{"formula": "Si(111)-(2×2) with adatoms and rest atoms and 5.9 HCl nm⁻² adsorbed on the initially clean surface", "case": "reaction HCl(g) → HCl(surface, split or whole), 1.53 nm² surface cell", "xc": "RPBE//r²SCAN+rVV10", "remark": "r2SCAN+rVV10 missed its lab check on metals; a rebuilt layer, which a real surface needn't reach", "mean reaction energy between zero coverage and this coverage [eV]": -1.74, "average reaction energy from 3.9 per nm² to this coverage [eV]": -1.02}